Simulation summary

When ordered In0.5Ga0.5As [No. 26] is calculated with r²SCAN, the bulk modulus B is 64 GPa. When Rb2Zn6O7 [Pnnm] is calculated with r2SCAN+rVV10, the bulk modulus B is 106 GPa. When HfPt8 [No. 139] is calculated with r²SCAN, the bulk modulus B is 259 GPa. We ran r²SCAN on NaScSi2O6 [No. 15] and found that its bulk modulus B is 112 GPa. We ran r²SCAN on FeNi8Cu6 [No. 164] and found that its bulk modulus B is 191 GPa. When TiV2C2 [No. 166] is calculated with LDA, the bulk modulus B is 249 GPa. When CsSb2O4(PO4) [No. 12] is calculated with r²SCAN, the bulk modulus B is 84 GPa. We ran r2SCAN+rVV10 on CsSbTeSe [R3m] and found that its bulk modulus B is 33 GPa. We ran r²SCAN on TaReO6 [No. 4] and found that its bulk modulus B is 38 GPa. When Mg26O25 [No. 47] is calculated with r²SCAN, the bulk modulus B is 65 GPa. When Cs5Nb12O32 [C2/m] is calculated with r²SCAN, the bulk modulus B is 53 GPa. When Be2Al3PN6 [No. 157] is calculated with r²SCAN, the bulk modulus B is 210 GPa. We ran r²SCAN on Pd4Pb [No. 87] and found that its bulk modulus B is 154 GPa. When WGeSi [P4/nmm] is calculated with r²SCAN, the bulk modulus B is 200 GPa. When BaCuGe [P63/mmc] is calculated with PBEsol, the bulk modulus B is 53 GPa. When Co3Ni2Pt4 [No. 12] is calculated with r²SCAN, the bulk modulus B is 224 GPa. We ran r²SCAN on Li25Zr12CN23 [P1] and found that its bulk modulus B is 140 GPa. When FeRuAl4 [No. 22] is calculated with r²SCAN, the bulk modulus B is 147 GPa. When CuGeO3 (Pmma) is measured, the bulk modulus is 40 GPa. When copper germanate [No. 137] is calculated with r2SCAN+U+rVV10, the bulk modulus B is 99 GPa. When CaCdFeGaO5 [P212121] is calculated with r2SCAN+U, the bulk modulus B is 145 GPa. We ran r²SCAN on BaLa3Cu4O12 [No. 204] and found that its bulk modulus B is 166 GPa. When Sr3LaAs2Te [No. 5] is calculated with r²SCAN, the bulk modulus B is 40 GPa. When ScTi2B6 [No. 166] is calculated with r²SCAN, the bulk modulus B is 237 GPa. When HfRu2In2 [I4/mmm] is calculated with r²SCAN, the bulk modulus B is 149 GPa. When Sr10Ca2Ga4Al10O32Te [No. 82] is calculated with r²SCAN, the bulk modulus B is 94 GPa. When Hf4NbC4N [No. 8] is calculated with r²SCAN, the bulk modulus B is 263 GPa. When LiMg2AlTe4 [I-42m] is calculated with r2SCAN+rVV10, the bulk modulus B is 35 GPa. We ran r²SCAN on SnTe3 [P4/nmm] and found that its bulk modulus B is 41 GPa. We ran r²SCAN on Cs4BaCl6 [R-3c] and found that its bulk modulus B is 13 GPa. We ran r²SCAN on Na5Nb8O16 [No. 164] and found that its bulk modulus B is 92 GPa. When RbCaAu2As2 [No. 164] is calculated with r²SCAN, the bulk modulus B is 49 GPa. When Ba4CuNiTi2O12 [Cm] is calculated with r²SCAN, the bulk modulus B is 114 GPa.